compound  space group  case  functional  remark  substitution energy [eV]
Ni3S4  I41/amd  Mg substituting for Ni (6-fold site), 1 in 12  r²SCAN  doubtful: it includes the strain energy of another functional's geometry  -0.82
SSe<sub>7</sub>W<sub>4</sub>  Pm, No. 6  phosphorus-on-selenium substitution (P<sub>Se</sub>) (site 2 of 7), 1 in 14  rVV10  -  1.04
YScIn2N4  R-3m  Ga substituting for Sc, 1 in 4  optB88-vdW  doubtful: it includes the strain energy of another functional's geometry  4.57
Au<sub>2</sub>GeSc<sub>2</sub>Sn  P-4m2, No. 115  zirconium-on-scandium substitution (Zr<sub>Sc</sub>) (site 2 of 2), 1 in 8  MACE-MPA-0 (machine-learned potential)  -  0.76
C<sub>2</sub>TaV  R-3m, No. 166  niobium-on-tantalum substitution (Nb<sub>Ta</sub>), 1 in 7  PBE  -  0.08
CN<sub>3</sub>Ti<sub>4</sub>  R-3m, No. 166  boron-on-carbon substitution (B<sub>C</sub>), 1 in 4  PBEsol  -  1.03
MoPt<sub>2</sub>W  Pmm2, No. 25  manganese-on-molybdenum substitution (Mn<sub>Mo</sub>), 1 in 8  r²SCAN  -  -0.16
C<sub>2</sub>SiTi  P3m1, No. 156  vanadium-on-titanium substitution, 1 in 9  PBEsol  doubtful  0.94
B<sub>3</sub>N<sub>2</sub>P  P3m1, No. 156  carbon-on-nitrogen substitution (C<sub>N</sub>) (site 2 of 2), 1 in 8  PBEsol  -  1.08
Si<sub>2</sub>V  P3<sub>1</sub>12, No. 151  zinc-on-silicon substitution (Zn<sub>Si</sub>), 1 in 18  MACE-MPA-0 (machine-learned potential)  -  1.17
Al<sub>2</sub>GaInN<sub>4</sub>  P-42m, No. 111  lead-on-gallium substitution (Pb<sub>Ga</sub>), 1 in 4  r²SCAN  -  3.91
Ge<sub>7</sub>Sn  P3m1, No. 156  bismuth-on-tin substitution (Bi<sub>Sn</sub>), 1 in 4  PBEsol  doubtful  0.77
HfSnGe2O8  I-4  Al substituting for Ge (site 1 of 2), 1 in 8  PBE  -  -1.32
Cd<sub>4</sub>MgTe<sub>6</sub>Zn  Cm, No. 8  indium-on-cadmium substitution (In<sub>Cd</sub>) (site 4 of 4), 1 in 12  r²SCAN  doubtful: it includes the strain energy of another functional's geometry  1.01
Bi<sub>5</sub>SbSe<sub>6</sub>  P3m1, No. 156  tin-on-bismuth substitution (Sn<sub>Bi</sub>) (site 3 of 5), 1 in 15  MACE-MPA-0+D3(BJ) (machine-learned potential)  -  -0.06
GaInSb<sub>2</sub>  P3m1, No. 156  zinc-on-indium substitution (Zn<sub>In</sub>), 1 in 9  LDA  -  0.21